Simulation summary

hafnon (HfSiO₄), Co(Hf), charge -2, spin 3/2, about Cs symmetry, nucleus: O with 1 Si at 1.61 Å, 1 Co at 2.15 Å and 1 Hf at 2.16 Å, 2.15 Å from the atom with the most spin, mean of 2 alike by DD-PBE0 on HSE06 geometries → ¹⁷O Fermi contact term -12.6 MHz, ¹⁷O dipolar hyperfine coupling T (A∥ = a_iso + 2T) -1.80 MHz, Voronoi atomic spin population ρ 0.024 electrons
monoclinic ZrO₂ (P2₁/c), (Nb(Zr) + Hᵢ) complex, charge +1, spin 1/2, about C1 symmetry, nucleus: Nb with 7 O at 2.05 to 2.21 Å and 1 H at 2.34 Å, part of the defect and with the most spin by DFT-HSE06 (remark: transition-metal guests' couplings missed their lab check; much of the isotropic part may be the PAW potential's error; the PAW potential put a test molecule's isotropic part far off; the orbital term is left out, and may be large) → isotropic part of the ⁹³Nb hyperfine tensor -260 MHz